Calculated properties

crystal  space group  system  theory  remark  result
MgTi2Pt3  P4/mmm  -  DFT-LDA  -  density of states within about 0.2 eV of the Fermi level 0.848 states/eV per atom
InGaSTe  P-3m1  -  rVV10  -  bulk modulus 28 GPa
YHSeS  Pm  -  r²SCAN+D3(BJ)  -  formation energy -1.5 eV/atom
trigonal AlAgS2  P3m1, no. 156  -2.4% biaxial strain in the (11-20) plane  WC  -  energy relative to the unstrained cell 11.98 meV/atom; mean in-plane stress, positive in tension -4.416 GPa
Al8As7Sb  P-4m2  -  PET-OMat-S+D3(BJ) (machine-learned potential)  -  shear modulus (Hill average) 37.88 GPa; Young's modulus (Hill average) 96.39 GPa; elastic constant C11 129.1 GPa; elastic constant C12 29.03 GPa; elastic constant C13 53.86 GPa; elastic constant C33 103.4 GPa
BaZrS3  Cmmm  -  r²SCAN+SOC  doubtful  mean electron effective mass 0.33 m_e
monoclinic HgSb2S4  C2/m, no. 12  -  hybrid DFT (HSE06)  -  computed smallest direct gap 2.108 eV
trigonal AlGa3N3P  P3m1, no. 156  -  DFT (PBEsol)  -  density of states within about 0.2 eV of the Fermi level 0.059 states/eV per atom; shear modulus (Hill average) 79.16 GPa; Young's modulus (Hill average) 201.2 GPa; elastic constant C11 257.8 GPa; elastic constant C12 92.40 GPa; elastic constant C13 79.64 GPa
wurtzite InN  P6_3mc, no. 186  -2.4% uniaxial strain along [11-20]  GFN1-xTB (tight binding)  -  lowest optical phonon at the zone centre (negative if imaginary) 67.78 cm⁻¹
monoclinic InBr2I  C2/m, no. 12  -  hybrid DFT (HSE06)  -  computed smallest direct gap 2.111 eV
Ga3AlN2Sb2  R3m  -  hybrid DFT (HSE06)  -  computed band gap 0.0 eV
orthorhombic AlGaBAs3  C222_1, no. 20  -  DFT (r2SCAN)  -  lowest optical phonon at the zone centre (negative if imaginary) 92.44 cm⁻¹; mean lattice thermal conductivity at 300 K 40.32 W/(m K); mean lattice thermal conductivity at 300 K with a single isotope of each element 41.19 W/(m K)
tetragonal TlZr2  I4/mmm, no. 139  -  DFT (r2SCAN)  without LO-TO splitting  highest zone-center phonon frequency 196 cm-1
hexagonal Ca4N2ClI  P-6m2, no. 187  -3% uniaxial strain along [11-20], other dimensions held  PET-OMat-S (machine-learned potential)  -  lowest optical phonon at the zone centre (negative if imaginary) 61.65 cm⁻¹
Ga2AlN2As  P3m1  at 6 GPa  DFT (r2SCAN)  without LO-TO splitting  highest zone-center phonon frequency 735 cm-1
MgCdZn2S4  I-42m  +0.75% uniaxial strain along [110]  rMS-RPBEl  -  energy relative to the unstrained cell 0.320 meV/atom; uniaxial stress, positive in tension 0.626 GPa